Computed values

ordered InTe0.5S0.5 (space group Fmmm), +1.6% uniaxial strain along [001]; DFT-PBEsol; V/N 28.1 Å3/atom
ordered PbS0.4Se0.6 (space group R-3m), +1.5% uniaxial strain along [11-20], other dimensions held; DFT-PBE (remark: doubtful); CBM effective mass 0.15 mₑ
CoAgRu2 (space group P6/mmm); DFT-PBE; net magnetization 1.16 μ_B/atom
MnAl2O4 spinel (space group Fd-3m); rigid-ion Morse (force field); V/N 9.8 Å3/atom
copper antimony ditelluride (CuSbTe2) (space group R-3m); PET-OMat-S (machine-learned potential); min. optical phonon freq. at Γ (imag. as negative) 29.54 cm-1
ordered RbCl0.75Br0.25 (space group Pmmm); MACE-MPA-0 (machine-learned potential); E_f -1.95 eV per atom
ordered HfSi0.75Ge0.25 (space group P2/m); PET-OMat-S (machine-learned potential); V/N 18.1 Å3/atom
Ba2ZrSnO6 (space group P4/mmm); DFT-PBEsol; min. optical phonon freq. at Γ (imag. as negative) 83.27 cm-1; mean electronic dielectric constant ε∞ 4.769; directionally averaged long-wavelength refractive index 2.184; double refraction (ne − no) 0.005
ordered ZnSe0.5Te0.5 (space group P3m1); PBEsol+D3 (remark: without LO-TO splitting); maximum zone-center phonon frequency (no LO-TO splitting) 224 cm-1
Fe3Pt2 (space group I4/mmm); PET-OMat-S (machine-learned potential); V/N 13.7 Å3/atom
InGa2BAs4 (space group P3m1); PET-OMat-S (machine-learned potential); E_f -0.01 eV per atom
ordered Cd0.5Hg0.5S0.5Se0.5 (space group R3m), -3% biaxial strain in the (0001) plane; vdW-DF-cx; strain energy 12.33 meV per atom; average in-plane stress (σxx + σyy)/2 (tensile > 0) -2.394 GPa
WHfS3Se (space group P3m1); DFT-r2SCAN; DOS within ~0.2 eV of EF 0.238 states/eV per atom
GaAl4BN6 (space group P3m1); DFT (LDA); theoretical minimum direct band gap 3.636 eV
LiScSTe (space group Pmm2), -3% biaxial strain in the (001) plane; DFT-PBEsol; longest S–neighbour distance in the first coordination sphere 2.423 Å; strain perpendicular to the (001) plane 2.866 %
rhombohedral perovskite GaLaO3, +2.4% biaxial strain in the (0001) plane, other dimensions held; PET-MAD-S 1.6+D3(BJ) (machine-learned potential) (remark: without LO-TO splitting); maximum zone-center phonon frequency (no LO-TO splitting) 656 cm-1